Crystal; Space group; Theory; Remark; Result
Au3Cu4Pd2; C2/m; DFT (r2SCAN); -; "reflectance (450 nm) 53 %; reflectance (550 nm) 60 %; reflectance (633 nm) 63 %; reflectance (650 nm) 63 %"
RhSr3O6; R-3; DFT (r2SCAN); -; net moment 0.0 μB/atom
C7H14CuN4S2; P21; hybrid DFT (HSE06); -; sizes of the largest moments within atomic spheres (Cu) 0.70 μB
BT2; C2/m; r2SCAN shifted to the HSE06 gap; -; "refractive index at 589 nm (at 32° from a) 2.23; refractive index at 589 nm (at 45° from c) 2.24; refractive index at 589 nm (along b) 2.28"
lanthanum ultraphosphate; P1; DFT (r2SCAN); -; "electrons per atom (filled shells, O 2p) 5.0; band centre from the valence band top (filled shells, O 2p) -2.98 eV"
WCsF6; C2/c; r2SCAN+U; -; magnetisation 0.077 T
C10H12CuN4O4; P21/c; r2SCAN+rVV10; -; "energy above hull 228 meV/atom; cohesive energy 4.80 eV/atom; density 1.82 g/cm³"
AlCr4Mo; F-43m; DFT (r2SCAN); -; "nearest neighbours (Cr–Cr) 2.37 Å; nearest neighbours (Cr–Al) 2.79 Å; nearest neighbours (Mo–Cr) 2.79 Å"
PdMoN4H12O4; I41/amd; r2SCAN+rVV10; -; "gap slope with pressure 34.4 meV/GPa; calculated gap slope with log volume -1.10 eV; calculated least direct gap slope with log volume -1.21 eV; hydrostatic bulk modulus 31.8 GPa"
Mg2Pt9Ga; P4/mmm; DFT (r2SCAN); -; "absorption of a small sphere in water (400 to 700 nm) 12 μm²/μm³; absorption of a small sphere in water (700 to 1350 nm) 4.5 μm²/μm³"
In4HfMg3; I4/mmm; DFT (r2SCAN); metallic, and in good metals electrons carry most of the heat; "bulk over shear modulus 2.54; longitudinal sound speed 3.71 km/s; transverse sound speed 1.89 km/s; mean sound speed 2.11 km/s; Debye temperature 225 K; minimum lattice thermal conductivity 0.53 W/(m K)"
C12H8N2O4S3; P-1; r2SCAN+rVV10; -; volume 11 Å³/atom